Within r2SCAN, Ru5V2HfB2 [P4/mbm] is found to have a Ru–B nearest-neighbor distance of 2.14 Å, a Hf–Ru nearest-neighbor distance of 2.62 Å and a V–B nearest-neighbor distance of 2.64 Å.
Within r2SCAN+rVV10 shifted to the HSE06 gap, Ba2PI [R-3m] is found to have a static index of refraction (electronic only) of 2.34, an electronic contribution to the dielectric constant of 5.46, a refractive index n (λ = 589 nm) of 2.71, an optical birefringence (λ → ∞) of 0.006, a birefringence at 589 nm of 0.049 and a direct absorption edge (α = 1 μm⁻¹) of 1.93 eV.
AlCr8Nb3 [R3m] was studied in r2SCAN, where its EFG tensor eigenvalue V_zz for Al equals -0.16 ×10²¹ V/m², its EFG asymmetry parameter η at the Al site equals 0.00, its modulus of the aluminum nuclear quadrupole coupling e²Qq/h equals 0.577 MHz and its highest nuclear quadrupole resonance frequency of aluminum equals 0.173 MHz.
Within HSE06, PaCs2O4 [I4/mmm] is found to have a largest sphere-integrated O moment magnitude of 0.30 μB and a largest sphere-integrated Pa moment magnitude of 0.12 μB.
K2PuO4 [I4/mmm] was studied in r2SCAN, where its average volume per atom equals 17 A^3/atom.
Within r2SCAN shifted to the HSE06 gap + spin-orbit coupling, BiAu2Na4P [Amm2] is found to have a computed blueshift of the absorption onset from the bandgap of 0.15 eV, a direct absorption edge (α = 10 μm⁻¹) of 1.03 eV, an absorption coefficient at 589 nm from direct transitions of 31 per μm and a photovoltaic efficiency limit of a 0.5 μm film from direct optical transitions of 13.3 %.
Within r2SCAN+rVV10, ZnSb [P-1] is found to have an absorptive part ε_2 of the interband dielectric function averaged from 800 to 2500 nm of 11.
Within r2SCAN, Pd2La4N [C2/m] is found to have an incompressibility of 62 GPa.